Compound	Space group	Case	experiment	Theory	Remark	Result
Ga2MnWO8	Cmmm	-	-	DFT (r2SCAN)	-	largest spin moment on one atom 2.602 μB
Zn-kapellasite (H6Cu3ZnO6Cl2)	-	-	-	DFT (PBEsol)	-	largest spin moment on one atom 0.632 μB
Y4FeGa12	Im-3m	-	-	DFT (r2SCAN)	-	largest spin moment on one atom 2.417 μB
Cu3Au-type Ni3In	-	-	-	DFT-LDA	doubtful: the smearing may have much effect on the result	largest spin moment on one atom 0.000 μB
orthorhombic Mo2CoRh5	Amm2, orthorhombic	-	-	DFT (r2SCAN)	doubtful	largest spin moment on one atom 1.636 μB
rhombohedral FrCrSe2	R3m, rhombohedral	(11-20)-oriented surface, 3.9 Å thick	-	DFT (PBEsol)	-	largest spin moment on one atom 2.957 μB
monoclinic Ba3IrO6	C2/m, monoclinic	(010)-oriented surface, 12.0 Å thick	-	HISS	not the ground state	largest spin moment on one atom 1.568 μB
ilmenite-type NiTiO3	-	-	ordered moment 2.3 μB (for Ni, neutron diffraction)	DFT-LDA	not the ground state	largest spin moment on one atom 1.495 μB
monoclinic BaGdCl5	C2/c, monoclinic	-	-	DFT (r2SCAN)	-	largest spin moment on one atom 6.995 μB
α-TeVO4	P21/c, monoclinic	-	-	HSE12	-	largest spin moment on one atom 0.827 μB
rhombohedral La2FeAlO6	R-3, rhombohedral	-	-	MS2	not the ground state	largest spin moment on one atom 0.828 μB
monoclinic VPt3S3Se5	Cm, monoclinic	atomically thin sheet, 2L	-	r2SCAN+D3(BJ)	-	largest spin moment on one atom 1.272 μB
trigonal Mg2MnPd3	P-3m1, trigonal	(10-10)-oriented surface, 11.4 Å thick	-	DFT (r2SCAN)	not the ground state; doubtful: the result may have an error that comes from the set-up or the analysis	largest spin moment on one atom 4.442 μB
orthorhombic H2MnOCl2	Pnma, orthorhombic	-	-	AM05+U	-	largest spin moment on one atom 4.629 μB
cubic CrSbSe	P213, cubic	-	-	DFT (PBEsol)	-	largest spin moment on one atom 2.893 μB; Poisson's ratio (Hill average) 0.265; longitudinal speed of sound in a polycrystal 4.705 km/s; transverse speed of sound in a polycrystal 2.662 km/s; elastic Debye temperature 321.2 K
In2HfO5	-	(001)-oriented slab, thickness t ≈ 11 Å (ordered-cell indices), V substitution at the outermost In sites	-	vdW-DF	-	largest spin moment on one atom 1.904 μB
cubic NpO2	Fm-3m, cubic	(111)-oriented surface, 12.3 Å thick	-	DFT (PBEsol)	-	largest spin moment on one atom 2.656 μB
M-GdNbO4	-	(110)-oriented surface, 14.4 Å thick	-	DFT (PBEsol)	-	largest spin moment on one atom 6.876 μB
BaMnS2O8	P321	-	-	PBEsol+U	-	largest spin moment on one atom 4.649 μB
post-perovskite NaZnF3	-	neutral missing F atom (VF) (site 1 of 2), supercell size: 30 atoms	-	mBJ	-	largest spin moment on one atom 0.109 μB
triclinic MnTiVSe4	P1, triclinic	-	-	DFT (r2SCAN)	-	largest spin moment on one atom 4.344 μB
monoclinic CuTi2O5	C2/c, monoclinic	-	-	DFT (r2SCAN)	-	largest spin moment on one atom 0.660 μB
hexagonal FrMnBr3	P63/mmc, hexagonal	-	-	DFT (PBEsol)	not the ground state	largest spin moment on one atom 4.460 μB
monoclinic NaYPO4F	C2/m, monoclinic	substitutional Hf impurity at the Y site (HfY), 1 out of 4	-	vdW-DF-cx	doubtful: differences from other cells or methods may come from unequal k-meshes, smearings or other settings	largest spin moment on one atom 0.751 μB
monoclinic K2Mn3S4	P2/c, monoclinic	-	-	TM	not the ground state	largest spin moment on one atom 4.323 μB
VMoF6	R-3	-	-	DFT (PBEsol)	-	largest spin moment on one atom 1.853 μB
rhombohedral PdNi2RhO6	R3, rhombohedral	-	-	hybrid DFT (HSE06)	doubtful	largest spin moment on one atom 1.659 μB
monoclinic LiCrGe2O6	C2/c, monoclinic	(010)-oriented surface, 8.5 Å thick	-	DFT (PBEsol)	-	largest spin moment on one atom 2.436 μB
La2FeZnO6	R-3	-	-	N12-SX	doubtful: the run may have ended in a false, metastable or unconverged electronic or spin state	largest spin moment on one atom 1.750 μB
TlNiGaF6	P312	-	-	SOGGA	-	largest spin moment on one atom 1.671 μB
β-Al2TiO5	-	substitutional Mo impurity at the Ti site (MoTi), 1 out of 6	-	hybrid DFT (HSE06)	doubtful: differences from other cells or methods may come from unequal k-meshes, smearings or other settings	largest spin moment on one atom 1.174 μB
monoclinic In2V2O7	C2/m, monoclinic	(110)-oriented surface, 10.3 Å thick	-	DFT (PBEsol)	-	largest spin moment on one atom 0.000 μB